First-principles data

At the DFT (PBEsol) level, monoclinic BiTeS (C2/m, no. 12) (under uniaxial strain of +3.6% in the [010] direction, other dimensions fixed) shows a uniaxial stress, positive in tension of 1.789 GPa.
At the rVV10 level, trigonal Sn3Ti2S7Se3 (P3m1, no. 156) (under uniaxial strain of -1.5% in the [11-20] direction) shows a uniaxial stress, positive in tension of -1.597 GPa.
According to vdW-DF-cx, CuAu-ordered AlCuSe2 (under uniaxial strain of +0.8% in the [110] direction) has a uniaxial stress, positive in tension of 0.297 GPa.
According to r2SCAN+D3(BJ), L12 CuAu3 (under uniaxial strain of -4.5% in the [111] direction) has a uniaxial stress, positive in tension of -5.920 GPa.
According to r2SCAN meta-GGA, orthorhombic Ir2Mn (Cmmm, no. 65) (under uniaxial strain of +2.4% in the [010] direction) (remark: doubtful: two programs disagree under PBEsol) has a uniaxial stress, positive in tension of 6.942 GPa.
According to DFT (PBEsol), double perovskite La2MgGeO6 (under uniaxial strain of +1% in the [11-20] direction) has a uniaxial stress, positive in tension of 2.240 GPa.
At the DFT-LDA level, monoclinic AlBN2 (Pm, no. 6) (under uniaxial strain of +2% in the [100] direction) shows a uniaxial stress, positive in tension of 3.296 GPa.